Calculated properties

DFT (PBEsol) run on Al8As3Sb5 (R3m, rhombohedral), pressurized to 2 GPa finished: hole mass (harmonic mean over directions) = 0.261 m_e
DFT-LDA run on Li3AuS2 (R32, rhombohedral) (remark: doubtful) finished: hole mass (harmonic mean over directions) = 2.741 m_e
DFT-LDA run on C2H8ClN5O (P-1), -4.5% uniaxial strain along [001], other dimensions held (remark: doubtful) finished: hole mass (harmonic mean over directions) = 3.783 m_e
rVV10 run on C4H8N10O8 (P-1), +1.6% biaxial strain in the (010) plane, other dimensions held (remark: doubtful) finished: hole mass (harmonic mean over directions) = 6.151 m_e
rVV10 run on NO2 (P-1, triclinic), pressurized to 1.5 GPa (remark: doubtful) finished: hole mass (harmonic mean over directions) = 1.040 m_e
DFT (PBEsol) run on Li2Ga2Se3Te (C2, monoclinic) finished: hole mass (harmonic mean over directions) = 0.401 m_e, shear modulus (Hill average) = 15.87 GPa, Young's modulus (Hill average) = 41.50 GPa, Poisson's ratio (Hill average) = 0.307, longitudinal speed of sound in a polycrystal = 3.605 km/s
r2SCAN meta-GGA run on K2AgAsSeS3 (Cm, monoclinic) (remark: doubtful) finished: hole mass (harmonic mean over directions) = 1.671 m_e
r2SCAN meta-GGA run on C2H2N4O12 (P21/c), +1.2% biaxial strain in the (010) plane (remark: doubtful) finished: hole mass (harmonic mean over directions) = 4.492 m_e